{"formula": "Mg2Al2S3Te2", "sg": "P-3m1", "case": "at 3 GPa", "xc": "r2SCAN+D3(BJ)", "remark": "without LO-TO splitting", "highest zone-center phonon frequency [cm-1]": 595}
{"formula": "K2InLiTeSe", "sg": "I2_12_12_1", "case": "using the K2NaLiTeSe cell parameters", "xc": "PET-MAD-S 1.6 (machine-learned potential)", "remark": "without LO-TO splitting", "highest zone-center phonon frequency [cm-1]": 308}
{"formula": "ZrIrCuAl", "sg": "F-43m", "xc": "GGA-PBEsol", "remark": "without LO-TO splitting", "highest zone-center phonon frequency [cm-1]": 266}
{"formula": "WZrTa2Ge2", "sg": "I4mm", "case": "on the lattice of HfZrTa2Ge2", "xc": "PET-MAD-S 1.6 (machine-learned potential)", "remark": "without LO-TO splitting", "highest zone-center phonon frequency [cm-1]": 246}
{"formula": "LiAgZnSiSe4", "sg": "I-4", "xc": "HSE06", "remark": "without LO-TO splitting", "highest zone-center phonon frequency [cm-1]": 434}
{"formula": "HfZrS4", "sg": "P2/m", "case": "uniaxial [010] strain of -3%", "xc": "r2SCAN+D3(BJ)", "remark": "without LO-TO splitting", "highest zone-center phonon frequency [cm-1]": 356}
{"formula": "R-Nb2O5", "case": "uniaxial [001] strain of -2%", "xc": "HSE06", "remark": "without LO-TO splitting", "highest zone-center phonon frequency [cm-1]": 833, "experiment": "unstrained Nb2O5 (N, C2/m): highest zone-centre phonon 995 cm⁻¹ (298 K)"}
{"formula": "Mg6SeTe5", "sg": "R3", "xc": "GGA-PBEsol", "remark": "without LO-TO splitting", "highest zone-center phonon frequency [cm-1]": 276}
{"formula": "PbHg3TeSe3", "sg": "Cm", "xc": "LDA", "remark": "without LO-TO splitting", "highest zone-center phonon frequency [cm-1]": 185}
{"formula": "SnSe2", "sg": "R-3m", "case": "3 GPa", "xc": "r2SCAN+rVV10", "remark": "without LO-TO splitting", "highest zone-center phonon frequency [cm-1]": 258}
{"formula": "BaAu3Si", "sg": "R3m", "xc": "HSE12s", "remark": "without LO-TO splitting", "highest zone-center phonon frequency [cm-1]": 300}
{"formula": "Sn2SSe3", "sg": "C2/m", "xc": "r2SCAN+D3(BJ)", "remark": "without LO-TO splitting", "highest zone-center phonon frequency [cm-1]": 302}
{"formula": "In2GaAl2N5", "sg": "Imm2", "xc": "r²SCAN", "remark": "without LO-TO splitting", "highest zone-center phonon frequency [cm-1]": 756}
{"formula": "ZnHgSe2", "sg": "Cm", "case": "uniaxial [001] strain of +2%", "xc": "MACE-MPA-0 (machine-learned potential)", "remark": "without LO-TO splitting", "highest zone-center phonon frequency [cm-1]": 187}
{"formula": "Zr2As", "sg": "I4/mmm", "case": "uniaxial [001] strain of +2%", "xc": "r²SCAN", "remark": "without LO-TO splitting", "highest zone-center phonon frequency [cm-1]": 287}
{"formula": "B1 TiC", "case": "uniaxial [111] strain of -1%", "xc": "LDA", "remark": "without LO-TO splitting", "highest zone-center phonon frequency [cm-1]": 564}
{"formula": "SrAg2GeSi", "sg": "I4mm", "xc": "PET-OMat-S (machine-learned potential)", "remark": "without LO-TO splitting", "highest zone-center phonon frequency [cm-1]": 320}
{"formula": "ZrTiAg", "sg": "I4mm", "case": "-2% uniaxial strain along [100]", "xc": "GGA-PBEsol", "remark": "without LO-TO splitting", "highest zone-center phonon frequency [cm-1]": 245}
{"formula": "KNaTl2I4", "sg": "P2/m", "case": "uniaxial [100] strain of +1.5%", "xc": "GGA-PBEsol", "remark": "without LO-TO splitting", "highest zone-center phonon frequency [cm-1]": 126}
{"formula": "arsenopyrite-type FeAsTe", "case": "uniaxial [010] strain of -2%", "xc": "r²SCAN", "remark": "without LO-TO splitting", "highest zone-center phonon frequency [cm-1]": 332}
{"formula": "GaGeSb", "sg": "P-3m1", "xc": "GGA-PBEsol", "remark": "without LO-TO splitting", "highest zone-center phonon frequency [cm-1]": 243}
{"formula": "CuC2NH2Br", "sg": "P-1", "case": "(010) biaxial strain, ε = -1.2%", "xc": "r2SCAN+D3(BJ)", "remark": "without LO-TO splitting", "highest zone-center phonon frequency [cm-1]": 3193}
{"formula": "Ca4S3Se", "sg": "Pm-3m", "xc": "r²SCAN", "remark": "without LO-TO splitting", "highest zone-center phonon frequency [cm-1]": 235}
{"formula": "Al5AsSb4", "sg": "R3m", "xc": "PET-MAD-S 1.6 (machine-learned potential)", "remark": "without LO-TO splitting", "highest zone-center phonon frequency [cm-1]": 354}